DFT results

1. porous OSG low-k dielectric (SiCOH) with Si:CH3 = 3:2 (represented by Si27C18O45H54), reaction Si-O + H2S → Si-SH + H-O of one molecule with one Si-O bond, at one 1.63 Å bond picked for a low transition state, with the attacked Si bonded to 3 O and 1 C, and the leaving O to 2 Si at an angle of 144° to the bond, in the product: r²SCAN+rVV10 (remark: the glass is a bond-switching model) Bader charge of the attacked Si 3.02 e, Bader charge of the leaving O -1.48 e, Bader charge of the molecule's S -0.64 e, Bader charge of the transferred H 0.63 e
2. hydrogenated amorphous silicon carbide (SiC:H) with 42% H (modelled as Si40C44H60), reaction Si-Si + H2S → Si-SH + H-Si of one molecule with one Si-Si bond, at one 2.47 Å bond picked as typical, with the attacked Si bonded to 3 C and 1 Si, and the leaving Si to 3 C and 1 Si at angles of 101°, 110° and 119° to the bond, in the product: r²SCAN+rVV10 (remark: the glass is a bond-switching model) Bader charge of the attacked Si 2.68 e, Bader charge of the leaving Si 2.70 e, Bader charge of the molecule's S -0.62 e, Bader charge of the transferred H -0.68 e
3. a-Si:H with 10 at.% H (H12Si108 model), reaction Si-Si + CH3OH → Si-OCH3 + H-Si of one molecule with one Si-Si bond, at one 2.36 Å bond picked as typical, with the attacked Si bonded to 4 Si, and the leaving Si to 4 Si at angles of 88°, 102° and 111° to the bond, before the molecule comes: r²SCAN+rVV10 (remark: a learned potential made the glass) Bader charge of the attacked Si 0.00 e, Bader charge of the leaving Si 0.04 e